Al6As3P2Sb in Cm, #8 by PBEsol -> average distance from Sb to its 4 nearest neighbors 2.626 Å, average distance from P to its 4 nearest neighbors 2.386 Å
Ga9In2N12Y in P1, #1 by r2SCAN -> energy relative to the composition-weighted average of InGa3N4 and YGa3N4 in their Pm forms 0.710 meV/atom
Li4AuCuSb2 in R3m, (11-20) surface, 11.3 Å film by PBEsol -> IP 3.6 eV
ordered Si1.5Ge0.5C in I-4m2, #119, As substitutional on Ge, 1 in every 5 substituted by LDA -> DOS within ~0.4 eV of EF 0.156 states/eV per atom
C3GeSi4 in P-43m, #215, neutral Si self-interstitial, periodic cell with 64 atoms by PBE+D3 -> DOS within ~0.4 eV of EF 0.074 states/eV per atom
Ti2Zn, (001) surface slab, ≈11-Å-thick layer by r2SCAN -> workfunction 4.0 eV
Cr2Ge6Mo(001) surface in C222, #21, thickness t = 6.7 Å by PBEsol (remark: doubtful) -> workfunction 4.6 eV
α-hafnium nitride bromide, neutral N antisite on the Br site, periodic cell with 24 atoms by PBE+D3(BJ) -> average outward relaxation of the first-neighbor shell around the defect -0.031 Å, max. displacement of host atoms 0.070 Å
K2NbO6Ta in Fm-3m, #225, neutral O vacancy defect, periodic cell with 30 atoms by BLYP (remark: doubtful: the moment doesn't fit the electron count, so bands are partly filled on this k-mesh) -> theoretical largest spacing between adjacent energy levels near the Fermi level 1.535 eV, theoretical energy gap between occupied and unoccupied states 0.000 eV; vs experiment: undoped KTa0.5Nb0.5O3 (alloy): band gap = 3.6 eV
Al4AsP2Sb(11-20) surface in R3m, #160, thickness t = 10.1 Å by r2SCAN -> average nearest-neighbor distance ⟨dNN⟩ 2.395 Å, slab thickness d between the centres of the outermost atoms 9.261 Å, shortest interatomic distance 2.309 Å
ordered Hf0.8Ti0.2C in R-3m, #166, B substitutional on C (site 3 of 3), doped with 5% boron by LDA -> DOS within ~0.4 eV of EF 0.175 states/eV per atom
chalcopyrite-type zinc tin antimonide(110) surface, thickness t = 6.7 Å by HSEsol -> E_vac − E_CBM 4.7 eV
FeNi6(100) surface in C2/m, #12, thickness t = 8.2 Å by PBEsol (remark: doubtful: it includes the strain energy of another functional's geometry) -> specific surface energy 2.6 J m⁻²
GeC in P3m1, neutral Ge vacancy (site 4 of 5), 30-atom cell by LDA -> largest single-site spin moment (m_max) 0.002 Bohr magnetons
CdI2-type palladium ditelluride(10-10) surface, thickness t = 14.2 Å by LDA (remark: doubtful: it includes the strain energy of another functional's geometry) -> specific surface energy 0.8 J m⁻²
bcc Fe in Im-3m, (111) surface, 6.6 Å film by PBE -> workfunction 3.9 eV; vs experiment: work function = 4.81 eV (bcc, single crystal, (111) face, photoemission)